Relaxed structures from a DFT study of an In vacancy near the interface of Al2O3 on In-terminated InP(001)

They can include metastable forms and reference structures, such as a clean host or a free molecule. Learned potentials proposed many of the starting structures, and made any amorphous part.

A periodic cell (Al58H2In55O98P48, net moment 1 μB), relaxed in r2SCAN:
261
Lattice="11.8136 0 0 0 11.8136 0 0.3338 0.4991 31.6408" pbc="T T T"
In 0.505 0.146 0.065
In 8.982 3.067 0.138
O 7.897 10.87 0.104
In 2.755 3.321 0.213
In 11.511 6.3 0.154
In 6.067 0.053 0.425
In 8.925 9.241 0.894
In 2.931 9.092 0.99
P 4.52 4.761 1.536
P 7.416 1.79 1.693
P 10.291 4.653 1.683
P 7.316 7.495 1.747
P 1.549 1.723 1.811
P 1.36 7.409 1.834
P 10.649 10.788 1.846
P 4.551 10.642 2.025
In 5.9 3.288 3.133
In 8.973 0.317 3.191
In 11.826 3.205 3.178
In 3.07 6.076 3.209
In 8.851 6.102 3.235
In 0.051 9.117 3.299
In 2.98 0.336 3.376
In 5.98 8.994 3.354
P 4.552 1.783 4.726
P 10.38 1.777 4.74
P 1.557 4.62 4.676
P 7.393 4.645 4.724
P 10.37 7.584 4.695
P 7.514 10.572 4.664
P 4.432 7.583 4.771
P 1.561 10.559 4.777
In 0.087 6.13 6.149
In 6.015 0.228 6.154
In 11.858 0.251 6.187
In 3.019 3.184 6.21
In 8.895 3.209 6.22
In 5.957 6.125 6.221
In 8.939 9.09 6.186
In 3.012 9.096 6.262
P 1.55 1.697 7.673
P 7.453 1.692 7.681
P 4.491 4.65 7.692
P 10.417 4.678 7.654
P 1.527 7.596 7.682
P 7.448 7.625 7.662
P 4.53 10.584 7.662
P 10.403 10.563 7.664
In 11.885 3.19 9.144
In 8.948 6.157 9.136
In 3.033 0.219 9.157
In 8.942 0.222 9.158
In 5.975 3.169 9.162
In 3.014 6.121 9.158
In 5.974 9.092 9.154
In 11.866 9.085 9.156
P 4.506 1.695 10.636
P 10.428 1.695 10.609
P 1.545 4.661 10.627
P 7.479 4.667 10.598
P 4.511 7.586 10.614
P 10.408 7.605 10.649
P 1.533 10.559 10.616
P 7.457 10.556 10.623
In 6.019 0.247 12.117
In 11.932 0.277 12.15
In 2.966 3.128 12.123
In 9.002 3.22 12.088
In 6.013 6.124 12.106
In 2.971 9.024 12.061
In 8.916 9.078 12.121
In 11.878 6.098 12.155
P 7.516 1.758 13.548
P 4.53 4.617 13.526
P 4.481 10.511 13.453
P 10.36 10.596 13.546
P 10.468 4.597 13.624
P 1.543 7.595 13.625
P 7.488 7.568 13.625
P 1.444 1.828 13.652
In 3.006 0.238 14.868
In 6.001 3.179 15.047
In 3.014 5.996 15.04
In 11.713 9.019 15.034
In 5.939 9.11 15.01
In 8.963 0.307 15.088
In 9.041 6.07 15.15
P 1.519 4.342 16.285
P 1.424 10.658 16.311
P 4.723 1.381 16.373
P 7.233 10.765 16.431
P 4.551 7.526 16.504
P 7.519 4.54 16.612
P 10.476 7.53 16.668
P 10.366 1.152 17.026
In 8.828 9.161 17.547
In 3.058 2.755 17.58
In 2.891 9.075 17.55
In 6.404 6.409 17.905
In 8.928 2.898 18.15
In 1.616 5.677 18.32
O 1.432 7.74 18.367
In 6.056 0.314 18.455
O 7.303 8.107 18.594
In 0.926 11.748 18.581
O 1.567 1.908 18.85
O 4.363 3.322 19.132
O 7.725 1.394 19.169
O 2.619 10.376 19.2
H 9.548 4.015 19.313
O 8.537 10.266 19.388
O 3.311 5.977 19.671
O 4.336 0.705 19.759
O 5.56 10.213 19.79
O 0.748 4.585 19.928
O 6.012 5.856 19.934
Al 0.813 8.332 19.863
O 11.132 9.229 19.939
Al 7.077 9.291 19.9
Al 4.591 4.805 19.974
Al 1.106 2.866 20.251
Al 10.01 10.698 20.344
Al 3.933 10.872 20.295
O 11.593 11.647 20.302
Al 4.344 2.236 20.748
O 11.787 7.074 20.854
Al 7.909 1.43 20.962
O 11.378 2.458 20.996
O 2.236 8.355 20.985
O 6.203 2.202 21.143
Al 3.058 6.839 21.181
O 9.49 0.493 21.33
O 2.57 2.913 21.254
Al 0.411 5.498 21.391
O 7.099 8.255 21.388
Al 6.168 6.719 21.515
O 4.705 4.046 21.572
Al 10.789 8.424 21.621
O 8.48 3.077 21.709
O 9.456 9.683 21.725
Al 11.331 0.804 21.855
O 3.142 10.66 21.958
Al 10.213 3.262 22.106
Al 6.67 3.684 22.137
O 2.088 5.654 22.123
O 4.514 6.921 22.119
O 7.248 11.959 22.136
O 10.845 4.918 22.348
O 4.226 1.17 22.352
O 6.872 5.457 22.548
Al 2.093 9.287 22.538
O 1.202 0.912 22.58
Al 3.025 4.073 22.591
O 0.271 9.154 22.645
O 9.723 7.428 22.656
Al 8.329 8.632 22.732
Al 5.9 1.078 22.817
Al 8.89 11.511 23.012
Al 2.811 12.123 23.016
O 10.772 11.523 23.292
O 10.928 2.323 23.435
O 6.424 2.696 23.588
Al 10.161 6.032 23.623
O 2.796 8.1 23.709
O 1.549 3.748 23.754
O 4.094 4.745 23.875
O 8.43 10.022 23.927
Al 0.996 2.057 23.969
Al 3.743 6.561 23.989
Al 11.74 10.283 24.003
O 8.741 1.144 24.139
O 7.513 7.733 24.059
O 1.76 10.363 24.209
Al 7.137 6.04 24.256
O 8.855 5.214 24.44
O 6.074 0.445 24.589
O 2.742 1.242 24.555
O 11.64 6.375 24.561
Al 7.248 1.754 24.811
Al 1.105 5.121 24.862
O 5.245 6.861 24.851
Al 10.223 1.638 25.073
Al 2.345 8.97 25.197
Al 8.099 8.972 25.336
O 12.012 1.446 25.415
Al 4.983 4.52 25.381
O 6.713 4.774 25.421
O 2.54 5.979 25.368
O 10.942 9.58 25.402
O 6.298 9.582 25.613
O 9.383 7.612 25.765
Al 8.45 4.143 25.892
Al 11.299 7.782 25.861
O 10.144 3.33 25.961
Al 3.643 1.385 26.073
O 4.569 2.945 26.133
Al 5.355 8.172 26.055
Al 6.028 11.258 26.06
O 7.75 2.518 26.257
O 1.19 8.324 26.341
O 3.67 8.754 26.317
O 0.988 4.29 26.44
O 9.674 0.478 26.473
O 4.515 11.806 26.757
O 8.542 9.742 26.926
Al 10.216 10.537 26.884
Al 0.706 0.984 26.997
O 4.45 5.315 26.988
Al 2.574 5.089 27.136
Al 11.356 3.596 27.23
O 11.054 6.541 27.181
Al 9.287 6.654 27.241
O 6.536 7.455 27.229
O 12.017 11.181 27.226
O 2.346 1.439 27.317
O 8.609 5.056 27.436
O 6.889 12.101 27.405
Al 8.381 1.299 27.586
Al 2.553 8.098 27.711
Al 4.774 3.64 27.89
O 11.494 2.004 28.04
O 1.889 6.437 28.088
Al 5.524 6.324 28.241
Al 7.632 8.866 28.276
O 3.032 3.797 28.364
O 10.781 9.43 28.412
Al 12.051 6.141 28.543
O 4.128 7.557 28.488
Al 5.352 12.165 28.539
O 4.851 2.072 28.626
O 6.127 4.625 28.623
O 6.064 9.687 28.636
O 8.814 7.48 28.67
O 8.547 2.683 28.762
O 11.639 4.439 28.809
O 1.97 9.53 28.826
Al 0.378 10.375 28.761
Al 3.034 1.92 28.946
Al 7.856 4.26 28.902
O 9.191 12.125 29.021
O 3.657 11.947 29.347
Al 10.631 1.235 29.415
Al 5.134 8.549 29.554
Al 9.997 8.406 29.68
O 11.449 7.117 29.796
O 8.458 9.549 29.782
O 6.075 7.083 29.911
O 11.774 11.723 29.885
Al 2.988 10.498 29.96
Al 8.027 11.22 29.994
O 6.427 12.034 30.015
O 1.714 2.163 30.145
Al 0.546 3.507 30.167
O 8.103 4.846 30.603
O 10.893 2.495 30.72
O 4.129 9.357 30.698
H 4.271 3.02 30.847
O 1.269 4.757 31.18
O 10.38 8.456 31.429
O 2.083 10.829 31.422
In 6.779 6.223 31.633

A periodic cell (Al58H2In55O98P48, charge +1), relaxed in r2SCAN:
261
Lattice="11.8136 0 0 0 11.8136 0 0.3338 0.4991 31.6408" pbc="T T T"
In 0.511 0.151 0.064
O 7.911 10.873 0.099
In 8.996 3.076 0.15
In 2.762 3.338 0.221
In 11.514 6.315 0.16
In 6.082 0.059 0.422
In 8.943 9.255 0.907
In 2.944 9.11 0.998
P 4.528 4.781 1.548
P 7.422 1.801 1.702
P 10.302 4.67 1.699
P 1.551 1.742 1.819
P 1.367 7.43 1.845
P 7.325 7.513 1.761
P 10.657 10.812 1.864
P 4.562 10.664 2.036
In 5.913 3.309 3.141
In 8.979 0.341 3.209
In 11.842 3.23 3.198
In 3.085 6.107 3.223
In 8.864 6.125 3.249
In 0.064 9.141 3.312
In 2.99 0.366 3.383
In 5.992 9.019 3.371
P 4.56 1.814 4.745
P 1.571 4.66 4.704
P 7.401 4.674 4.742
P 10.379 7.617 4.717
P 7.517 10.604 4.697
P 10.38 1.812 4.764
P 4.44 7.616 4.801
P 1.567 10.595 4.795
In 6.017 0.269 6.18
In 11.857 0.281 6.199
In 3.043 3.23 6.227
In 8.902 3.251 6.245
In 0.104 6.178 6.171
In 5.979 6.163 6.239
In 8.951 9.124 6.209
In 3.022 9.146 6.281
P 1.548 1.746 7.677
P 7.456 1.736 7.721
P 4.525 4.685 7.731
P 10.424 4.735 7.683
P 1.524 7.668 7.726
P 7.463 7.664 7.7
P 4.525 10.638 7.707
P 10.409 10.602 7.706
In 11.89 3.232 9.137
In 3.046 6.192 9.143
In 3.011 0.284 9.169
In 8.932 0.255 9.184
In 6.008 3.219 9.22
In 8.981 6.225 9.175
In 5.993 9.148 9.17
In 11.863 9.144 9.22
P 10.441 1.742 10.633
P 1.548 4.734 10.607
P 4.528 7.643 10.637
P 4.479 1.746 10.673
P 7.568 4.698 10.662
P 7.46 10.599 10.681
P 1.502 10.674 10.697
P 10.403 7.68 10.752
In 2.985 9.109 12.038
In 5.992 0.288 12.131
In 3.028 3.298 12.076
In 0.134 6.18 12.145
In 6.09 6.206 12.079
In 11.803 0.295 12.228
In 9.025 3.192 12.158
In 8.922 9.189 12.235
P 4.591 4.711 13.505
P 4.444 10.563 13.496
P 7.473 1.786 13.569
P 1.515 7.733 13.631
P 1.451 1.981 13.672
P 10.687 4.555 13.742
P 7.546 7.564 13.68
P 10.278 10.75 13.776
In 2.991 0.258 14.946
In 3.104 6.193 14.875
In 6.015 3.259 15.05
In 5.939 9.099 14.988
P 11.927 3.175 15.067
In 11.642 9.049 15.112
In 9.069 6.045 15.227
In 8.847 0.535 15.348
P 1.769 4.362 16.156
P 4.792 1.375 16.343
P 1.348 10.729 16.399
P 4.565 7.506 16.53
P 7.247 10.662 16.464
P 7.606 4.454 16.668
P 10.565 7.436 16.75
In 2.884 9.059 17.513
In 8.852 9.066 17.529
In 9.014 2.266 17.63
In 3.111 2.593 17.604
In 6.452 6.335 17.91
In 1.415 5.666 18.276
O 1.434 7.724 18.346
In 6.075 12.014 18.427
H 10.295 2.987 18.542
O 7.324 8.043 18.601
O 1.521 1.893 18.799
In 1.12 11.648 18.762
O 7.766 1.27 19.099
O 4.348 3.294 19.102
O 2.724 10.296 19.225
O 8.588 10.204 19.362
O 3.219 5.906 19.608
O 4.319 0.667 19.718
O 5.621 10.19 19.823
O 0.679 4.549 19.881
Al 4.537 4.778 19.948
O 5.956 5.83 19.91
Al 0.816 8.284 19.861
Al 7.128 9.243 19.901
O 11.179 9.228 19.949
Al 1.082 2.838 20.229
Al 4.011 10.834 20.338
O 11.601 11.651 20.301
Al 10.026 10.665 20.351
Al 4.36 2.203 20.726
O 11.766 7.026 20.815
Al 7.93 1.4 20.897
O 11.381 2.439 21.002
O 2.224 8.311 20.979
O 6.221 2.177 21.07
Al 3.031 6.782 21.135
O 2.553 2.876 21.215
O 9.502 0.455 21.312
Al 0.389 5.456 21.379
O 7.106 8.203 21.38
O 4.685 3.997 21.537
Al 6.149 6.682 21.495
O 8.497 3.058 21.631
Al 10.796 8.388 21.623
O 9.457 9.63 21.704
Al 11.327 0.794 21.885
O 3.162 10.616 21.961
Al 10.209 3.231 22.108
Al 6.686 3.646 22.087
O 2.064 5.601 22.083
O 4.486 6.873 22.073
O 7.26 11.935 22.095
O 4.244 1.122 22.314
O 10.837 4.885 22.346
O 6.866 5.417 22.514
Al 2.098 9.244 22.538
O 1.214 0.874 22.574
Al 3.014 4.031 22.573
O 0.277 9.107 22.646
O 9.731 7.39 22.652
Al 8.331 8.586 22.726
Al 5.918 1.036 22.798
Al 8.885 11.483 23.002
Al 2.825 12.087 23.014
O 10.771 11.473 23.274
O 10.928 2.266 23.416
O 6.448 2.654 23.533
Al 10.161 6.002 23.633
O 1.545 3.712 23.74
O 2.798 8.063 23.705
O 4.088 4.714 23.847
O 8.426 9.986 23.906
Al 1.017 2.017 23.972
Al 3.731 6.524 23.975
O 7.51 7.691 24.049
Al 11.744 10.246 24.002
O 8.746 1.116 24.122
Al 7.139 5.994 24.231
O 1.768 10.329 24.197
O 8.849 5.168 24.417
O 2.758 1.225 24.538
O 6.084 0.415 24.566
O 11.644 6.338 24.56
Al 7.251 1.731 24.79
O 5.236 6.82 24.832
Al 1.105 5.081 24.862
Al 10.221 1.608 25.076
Al 2.351 8.938 25.197
Al 8.097 8.94 25.326
O 12.014 1.409 25.405
Al 4.968 4.524 25.375
O 6.705 4.739 25.399
O 2.542 5.94 25.355
O 10.942 9.551 25.4
O 6.295 9.553 25.592
O 9.385 7.577 25.748
O 10.147 3.307 25.949
Al 8.446 4.116 25.888
Al 11.302 7.755 25.862
Al 5.356 8.139 26.037
Al 6.028 11.231 26.048
Al 3.647 1.374 26.07
O 4.563 2.939 26.12
O 7.752 2.49 26.238
O 1.192 8.298 26.336
O 3.674 8.717 26.314
O 0.988 4.258 26.438
O 9.67 0.452 26.463
O 4.516 11.788 26.736
O 8.539 9.713 26.911
Al 10.215 10.512 26.884
Al 0.704 0.963 26.998
O 4.445 5.306 26.99
Al 2.57 5.065 27.141
Al 11.351 3.578 27.231
O 11.051 6.522 27.183
Al 9.282 6.636 27.238
O 6.527 7.434 27.221
O 12.016 11.159 27.226
O 2.344 1.424 27.306
O 8.605 5.036 27.425
O 6.888 12.076 27.393
Al 8.377 1.277 27.58
Al 2.553 8.078 27.719
Al 4.776 3.625 27.886
O 11.487 1.984 28.033
O 1.882 6.417 28.084
Al 5.518 6.313 28.249
Al 7.622 8.852 28.269
O 3.034 3.777 28.362
O 10.775 9.415 28.411
O 4.119 7.539 28.506
Al 5.353 12.14 28.532
O 4.851 2.051 28.61
O 6.125 4.612 28.623
Al 12.044 6.127 28.551
O 6.051 9.676 28.619
O 8.54 2.668 28.746
O 8.807 7.466 28.663
O 11.64 4.421 28.807
O 1.965 9.513 28.831
Al 0.372 10.36 28.766
Al 3.034 1.903 28.939
Al 7.855 4.246 28.902
O 9.191 12.111 29.013
O 3.655 11.929 29.332
Al 10.628 1.223 29.418
Al 5.13 8.542 29.557
Al 9.985 8.396 29.679
O 11.435 7.101 29.802
O 8.444 9.536 29.773
O 6.084 7.082 29.91
O 11.771 11.711 29.889
Al 2.985 10.487 29.961
Al 8.03 11.209 29.992
O 6.428 12.019 30.012
O 1.715 2.149 30.142
Al 0.551 3.498 30.17
O 8.108 4.838 30.602
O 10.894 2.489 30.721
O 4.131 9.354 30.704
H 4.274 3.034 30.851
O 1.271 4.754 31.178
O 10.383 8.47 31.426
O 2.089 10.834 31.425
In 6.793 6.231 31.635

A periodic cell (Al58H2In55O98P48, charge -1), relaxed in r2SCAN:
261
Lattice="11.8136 0 0 0 11.8136 0 0.3338 0.4991 31.6408" pbc="T T T"
In 6.453 5.709 0.009
In 0.494 0.138 0.077
O 7.877 10.851 0.105
In 8.981 3.05 0.152
In 2.751 3.304 0.234
In 11.502 6.287 0.169
In 6.05 0.043 0.419
In 8.906 9.225 0.9
In 2.917 9.091 1
P 4.502 4.76 1.539
P 7.392 1.782 1.692
P 10.27 4.646 1.694
P 1.516 1.718 1.821
P 1.341 7.41 1.838
P 7.292 7.488 1.759
P 10.623 10.781 1.851
P 4.53 10.646 2.031
In 5.869 3.274 3.142
In 8.938 0.305 3.201
In 11.784 3.186 3.199
In 3.04 6.068 3.222
In 8.819 6.088 3.252
In 11.832 9.107 3.312
In 2.941 0.325 3.388
In 5.945 8.987 3.369
P 4.506 1.779 4.73
P 1.513 4.614 4.674
P 7.351 4.638 4.733
P 10.331 7.577 4.7
P 7.471 10.569 4.671
P 10.327 1.767 4.759
P 4.391 7.58 4.783
P 1.517 10.554 4.789
In 5.956 0.217 6.166
In 11.795 0.227 6.211
In 2.961 3.176 6.216
In 5.914 6.117 6.24
In 11.849 6.111 6.16
In 8.89 9.079 6.195
In 8.834 3.198 6.25
In 2.962 9.091 6.284
P 1.484 1.691 7.67
P 7.371 1.687 7.697
P 4.422 4.647 7.688
P 10.354 4.681 7.668
P 1.463 7.587 7.683
P 7.395 7.629 7.671
P 10.343 10.535 7.687
P 4.471 10.586 7.681
In 11.809 3.168 9.148
In 2.947 0.213 9.171
In 8.849 0.193 9.162
In 5.871 3.158 9.182
In 2.961 6.131 9.161
In 8.894 6.173 9.164
In 11.787 9.03 9.191
In 5.921 9.092 9.177
P 10.335 1.675 10.586
P 1.467 4.671 10.605
P 7.376 4.688 10.562
P 4.444 7.594 10.625
P 1.46 10.524 10.612
P 4.387 1.694 10.667
P 10.339 7.585 10.736
P 7.387 10.544 10.665
In 8.842 3.19 12.011
In 5.908 0.229 12.137
In 2.911 3.222 12.123
In 5.966 6.153 12.114
In 2.91 9.024 12.085
In 11.752 11.971 12.096
In 11.856 6.072 12.205
In 8.855 9.108 12.215
P 1.251 1.814 13.518
P 7.393 1.767 13.503
P 4.473 4.661 13.542
P 4.353 10.541 13.51
P 10.441 4.393 13.586
P 7.46 7.527 13.668
P 1.487 7.606 13.667
P 10.248 10.662 13.688
P 11.315 2.64 14.655
In 2.872 0.298 14.914
In 5.949 3.196 15.037
In 5.956 9.176 15.004
In 3.022 6.06 15.079
In 11.601 8.988 15.062
In 9.075 0.758 15.186
In 9.039 5.993 15.177
P 1.557 4.402 16.331
P 4.674 1.374 16.356
P 1.275 10.72 16.384
P 7.338 10.808 16.362
P 4.572 7.581 16.499
P 7.53 4.455 16.644
P 10.498 7.43 16.72
In 8.819 9.122 17.439
In 3.101 2.821 17.546
In 2.873 9.108 17.491
In 9.007 2.338 17.62
In 6.434 6.388 17.869
In 1.664 5.712 18.339
O 1.483 7.77 18.402
In 6.094 12.036 18.358
H 10.203 3.068 18.649
O 7.33 8.082 18.566
In 1.17 11.722 18.717
O 1.616 1.928 18.847
O 7.78 1.277 19.093
O 4.405 3.324 19.131
O 2.743 10.345 19.224
O 8.631 10.203 19.359
O 3.365 5.986 19.698
O 4.404 0.676 19.753
O 5.64 10.171 19.829
O 6.061 5.854 19.928
Al 0.874 8.322 19.907
Al 7.16 9.26 19.874
O 0.806 4.603 19.957
Al 4.643 4.806 19.97
O 11.21 9.229 19.995
Al 1.161 2.885 20.246
Al 10.068 10.671 20.328
Al 4.05 10.848 20.325
O 11.649 11.654 20.279
Al 4.416 2.23 20.704
Al 7.981 1.419 20.873
O 11.849 7.074 20.902
O 11.455 2.459 21.019
O 2.295 8.364 21.025
O 6.281 2.2 21.09
Al 3.127 6.85 21.198
O 9.559 0.483 21.302
O 2.626 2.909 21.255
Al 0.484 5.498 21.424
O 7.178 8.232 21.376
Al 6.228 6.711 21.501
O 8.558 3.083 21.632
O 4.773 4.038 21.565
Al 10.847 8.431 21.654
O 9.506 9.697 21.745
Al 11.385 0.794 21.837
O 3.207 10.669 21.984
Al 10.273 3.256 22.1
Al 6.746 3.676 22.086
O 4.582 6.932 22.139
O 7.32 11.958 22.096
O 2.163 5.664 22.155
O 4.304 1.187 22.329
O 10.901 4.914 22.357
O 6.944 5.446 22.529
O 1.252 0.902 22.577
Al 3.094 4.06 22.587
Al 2.149 9.3 22.572
O 9.771 7.432 22.677
Al 8.369 8.626 22.732
O 0.325 9.153 22.679
Al 5.983 1.083 22.77
Al 8.943 11.491 22.978
Al 2.885 12.164 22.991
O 10.825 11.521 23.287
O 10.972 2.33 23.448
O 6.519 2.69 23.541
Al 10.216 6.024 23.624
O 1.593 3.744 23.749
O 2.849 8.104 23.735
O 4.144 4.744 23.872
O 8.458 10.016 23.927
Al 1.033 2.054 23.961
Al 3.777 6.554 23.976
Al 11.789 10.29 24.024
O 8.797 1.122 24.124
O 7.535 7.72 24.058
Al 7.216 6.011 24.233
O 1.799 10.355 24.247
O 8.912 5.197 24.437
O 2.795 1.268 24.536
O 6.126 0.445 24.559
O 11.686 6.369 24.572
Al 7.306 1.745 24.779
Al 1.149 5.106 24.864
O 5.256 6.827 24.888
Al 10.265 1.623 25.067
Al 2.383 8.964 25.223
Al 8.123 8.966 25.333
O 12.055 1.424 25.409
Al 5.018 4.595 25.398
O 6.762 4.777 25.419
O 2.582 5.96 25.378
O 10.973 9.578 25.413
O 6.317 9.577 25.61
O 9.411 7.605 25.765
Al 8.489 4.13 25.895
Al 11.332 7.778 25.868
O 10.178 3.316 25.966
Al 6.055 11.265 26.033
Al 3.68 1.421 26.062
O 4.596 2.99 26.131
Al 5.38 8.162 26.062
O 7.784 2.503 26.238
O 3.701 8.747 26.35
O 1.018 4.283 26.445
O 1.221 8.315 26.358
O 9.705 0.468 26.475
O 4.545 11.828 26.729
O 8.563 9.732 26.925
Al 10.24 10.528 26.888
Al 0.74 0.977 26.999
O 4.477 5.339 27.023
Al 2.6 5.089 27.146
Al 11.387 3.588 27.233
O 11.08 6.54 27.189
Al 9.313 6.65 27.243
O 12.048 11.176 27.238
O 2.377 1.454 27.305
O 6.551 7.462 27.252
O 8.641 5.049 27.437
O 6.913 12.091 27.394
Al 8.402 1.29 27.576
Al 2.578 8.093 27.737
Al 4.801 3.649 27.892
O 11.52 1.994 28.04
O 1.909 6.431 28.102
Al 5.542 6.332 28.272
Al 7.646 8.86 28.276
O 3.059 3.8 28.374
O 10.801 9.425 28.419
O 4.141 7.558 28.532
Al 5.372 12.166 28.521
O 4.873 2.074 28.615
O 6.154 4.628 28.635
Al 12.071 6.137 28.555
O 8.564 2.678 28.749
O 8.833 7.474 28.67
O 6.083 9.689 28.65
O 11.657 4.432 28.811
O 1.989 9.527 28.844
Al 0.396 10.37 28.773
Al 3.055 1.926 28.944
Al 7.881 4.257 28.905
O 9.2 12.121 29.022
O 3.675 11.946 29.329
Al 10.643 1.229 29.412
Al 5.156 8.557 29.579
Al 10.008 8.402 29.685
O 11.465 7.114 29.806
O 8.475 9.547 29.778
O 6.101 7.09 29.931
O 11.777 11.716 29.893
Al 3.009 10.506 29.968
Al 8.03 11.215 29.991
O 6.436 12.042 30.004
O 1.724 2.157 30.137
Al 0.554 3.497 30.172
O 8.118 4.837 30.608
O 10.898 2.488 30.719
O 4.151 9.373 30.717
H 4.264 2.97 30.88
O 1.27 4.746 31.188
O 10.368 8.439 31.437
O 2.091 10.838 31.42
